O-covered TiN(111) (1 ML O in the sites the next N layer would occupy), 1/3 of the O carrying H, reaction O-H* + Ru(cymene)(chd) → O-Ru(chd)(cymene·H)* (Ru(cymene)(chd) = (1,3-cyclohexadiene)(p-cymene)ruthenium), 0.93 nm² cell; rev-vdW-DF2//r2SCAN+rVV10 (remark: not checked against measurements); reaction energy (from the separated reactants to the adsorbed products) 0.05 eV
a-HfO2 with a surface OH coverage of 6.7 per nm², reaction O-H* + Mo(NMe2)4 → O-Mo(NMe2)3* + HNMe2 (Mo(NMe2)4 = tetrakis(dimethylamido)molybdenum), 1.19 nm² cell; r2SCAN+rVV10 (remark: not checked against measurements; one patch of a glass that a learned potential made; the path was followed in a higher electronic state); reaction energy (from the separated reactants to the adsorbed products) -2.31 eV; desorption energy of the gaseous product 0.90 eV
clean W(110) surface, reaction MoCp2H2 → MoH(C5H5)2* + H* (MoCp2H2 = bis(cyclopentadienyl)dihydridomolybdenum) at a full inhibitor layer of aniline (bound by aniline → C6H6N* + ½ H2; 2.7 per nm²), 1.48 nm² cell; optB88-vdW//r2SCAN+rVV10 (remark: not checked against measurements; a spectator ligand has slipped on or left its metal; other bonds change too; the inhibitors move aside, over an unknown barrier); reaction energy (from the separated reactants to the adsorbed products) 0.43 eV
dried amorphous SiO2 with 1.4 × 10¹⁴ free OH/cm² and strained, exposed surface Si, reaction C6H6N* + H2 → aniline + H* at a full inhibitor layer of aniline (bound by aniline → C6H6N* + H*; 1.4 per nm²), 1.45 nm² cell; r2SCAN+rVV10 (remark: this method missed its lab check on layers' densities and losses; one patch of a glass that a learned potential made; the slab has a lower form); reaction energy (from the separated reactants to the adsorbed products) 0.61 eV; reaction energy (from the separated reactants to the separated products) 1.20 eV; reaction energy (from the separated reactants to the separated products, with the surface annealed) 0.95 eV; desorption energy of the gaseous product 0.58 eV
Ru(0001)-(1×1)-H with H in fcc sites, reaction Hf(NMe2)4 → C8H23HfN4* + H* (by C-H scission; Hf(NMe2)4 = tetrakis(dimethylamido)hafnium), 1.01 nm² cell; optB88-vdW//r2SCAN+rVV10 (remark: not checked against measurements); reaction energy (from the separated reactants to the adsorbed products) -0.46 eV
a-WO3 with 4.1 OH/nm² (W native oxide model), reaction O-H* + MoCl5 → O-MoCl4* + HCl at a full inhibitor layer of acetic acid (bound by AcOH + OH* → C2H3O2* + H2O; 3.4 per nm²), less one molecule per cell,, 1.46 nm² cell; r2SCAN+rVV10 (remark: not checked against measurements; a product has no bond to the surface, and might desorb; may be too low, as electrons probably enter the slab's coarsely sampled conduction band; one patch of a glass that a learned potential made); reaction energy (from the separated reactants to the separated products) 0.46 eV
clean Cu(111) surface, reaction Co(iPr-amd)2 → C16H33CoN4* + H* (by C-H scission; Co(iPr-amd)2 = bis(N,N'-diisopropylacetamidinato)cobalt), 1.48 nm² cell; rev-vdW-DF2//r2SCAN+rVV10 (remark: not checked against measurements); reaction energy (from the separated reactants to the adsorbed products) -1.16 eV